Calculated properties

1. α-lithium aluminium oxide (11-20) surface, 8.5 Å thick film: DFT (PBEsol) IP 5.92 eV
2. ZnSnO3 (zinc tin trioxide) (C2/m, No. 12): SevenNet-l3i5+D3(BJ) (machine-learned potential) ΔEf -1.60 eV atom⁻¹
3. AlAs2Ga2Sb (P3m1, No. 156): r2SCAN meta-GGA mean atomic volume 24.8 Å^3/atom
4. Li2NbBiO6 (R3), neutral Li vacancy (3-fold site), 40-atom cell, from the pure elements: r2SCAN meta-GGA (remark: doubtful: it includes the strain energy of another functional's geometry) defect formation enthalpy ΔHf 5.75 eV
5. BiSbSe3 (R3m, No. 160), two-dimensional crystal, layer count 2: PBE+D3(BJ) (remark: doubtful) IP 5.35 eV
6. TiSi (titanium monosilicide), (010) slab, thickness ~10 Å, Mo replacing the outermost Ti atoms: DFT (PBE) calculated band gap 0.00 eV
7. GeN4Si2 (Pm, No. 6), C(N) defect (site 3 of 8), on 1 of 16 sublattice sites: DFT (PBEsol) total spin magnetic moment of the cell 1 μB, max. atomic spin moment ms 0.360 μB
8. Cr (Im-3m), (001) surface, 9.8 Å film: vdW-DF2 (remark: doubtful) work function φ 3.51 eV [expt.: Cr (α, bcc, Im-3m): work function = 4.5 eV]
9. Co3Pt2Cu3 (P-4m2): DFT (PBE) density of electronic states g(E) within roughly 0.4 eV on either side of the Fermi level 0.993 states/eV per atom, spin polarization around the Fermi energy -61.73 %, max. atomic spin moment ms 1.790 μB
10. L12 AlFe3 (Pm-3m), (111) surface, 10.4 Å film: r²SCAN+rVV10 work function φ 4.86 eV
11. N6Nb3Ta2V (P3, No. 143): BLYP mean atomic volume 11.7 Å^3/atom
12. Al2CuIr (Cmme, No. 67), Cd(Al) defect (12-fold site), 1 in every 16, with +1.2% equibiaxial strain parallel to (010) in the ordered crystal's frame: DFT (PBE) density of electronic states g(E) within roughly 0.4 eV on either side of the Fermi level 0.088 states/eV per atom